Compound & Symmetry & System & Method & Remark & Vertical photoionisation energy for electron release from charge state 0 [eV] & Vertical optical emission energy, defect to valence band, charge 0 before capture [eV] & Vertical photoionization energy for hole emission from charge state +1 [eV] \\
\hline
diamond cubic elemental silicon & Fd$\bar{3}$m, no. 227 & Se-H pair ($\mathrm{Se_{Si}}$–$\mathrm{H_{i}}$), net spin 0 μB at charge +1 and 1 μB at charge 0 & hybrid DFT (HSE06) & depends on the cell's size; such energies were too low in their lab check & 0.06 & 1.08 & 1.14 \\